{"compound": "triclinic Ag2Cl8CsTi", "space_group": "#2", "method": "r2SCAN+rVV10", "mean atoms-in-molecules (AIM) charge on Cs [e]": 0.89, "mean atoms-in-molecules (AIM) charge on Ag [e]": 0.74, "mean atoms-in-molecules (AIM) charge on Ti [e]": 2.11, "mean atoms-in-molecules (AIM) charge on Cl [e]": -0.56}
{"compound": "Ba3Pd2Ga9", "space_group": "Immm", "method": "r²SCAN", "mean atoms-in-molecules (AIM) charge on Ba [e]": 1.19, "mean atoms-in-molecules (AIM) charge on Pd [e]": -0.79, "mean atoms-in-molecules (AIM) charge on Ga [e]": -0.22}
{"compound": "Mg3Pt3Al", "space_group": "Cmmm", "method": "r²SCAN", "mean atoms-in-molecules (AIM) charge on Mg [e]": 1.58, "mean atoms-in-molecules (AIM) charge on Pt [e]": -2.19, "mean atoms-in-molecules (AIM) charge on Al [e]": 1.84}
{"compound": "rhombohedral Cu2NiS8Ti3", "space_group": "#166", "method": "r²SCAN", "mean atoms-in-molecules (AIM) charge on Cu [e]": 0.63, "mean atoms-in-molecules (AIM) charge on Ni [e]": 0.86, "mean atoms-in-molecules (AIM) charge on Ti [e]": 1.85, "mean atoms-in-molecules (AIM) charge on S [e]": -0.96}
{"compound": "triclinic F9Fe10O11", "space_group": "#1", "method": "r2SCAN+U", "mean atoms-in-molecules (AIM) charge on Fe [e]": 1.99, "mean atoms-in-molecules (AIM) charge on O [e]": -1.17, "mean atoms-in-molecules (AIM) charge on F [e]": -0.79}
{"compound": "Na2PtI6", "space_group": "R-3", "method": "r2SCAN+rVV10", "mean atoms-in-molecules (AIM) charge on Na [e]": 0.86, "mean atoms-in-molecules (AIM) charge on Pt [e]": 0.14, "mean atoms-in-molecules (AIM) charge on I [e]": -0.31}
{"compound": "PtZn2In", "space_group": "P63/mmc", "method": "r²SCAN", "mean atoms-in-molecules (AIM) charge on Pt [e]": -1.34, "mean atoms-in-molecules (AIM) charge on Zn [e]": 0.36, "mean atoms-in-molecules (AIM) charge on In [e]": 0.62}
{"compound": "trigonal Br6PbTlU", "space_group": "#163", "method": "r2SCAN+U", "mean atoms-in-molecules (AIM) charge on Tl [e]": 0.75, "mean atoms-in-molecules (AIM) charge on Pb [e]": 1.22, "mean atoms-in-molecules (AIM) charge on U [e]": 2.02, "mean atoms-in-molecules (AIM) charge on Br [e]": -0.66}